Crystal & Space group & System & Method & Remark & Energy difference ΔE with respect to the R3m arrangement having 43% dissimilar-atom pairs [meV per atom] \\
\hline
Al₂Ga₂BP₅ & R3m, No. 160 & R3m ordered phase, 14% dissimilar pairs & r²SCAN & - & 1.314 \\
mercury zinc telluride (Hg₃Zn₄Te₇) & R3m, No. 160 & R3m ordered phase, 29% dissimilar pairs & Stillinger-Weber (force field) & - & -0.033 \\
magnesium mercury zinc telluride (MgHg₂Zn₂Te₅) & R3m, No. 160 & R3m ordered phase, 29% dissimilar pairs & HSE & doubtful: it includes the strain energy of another functional's geometry & -0.011 \\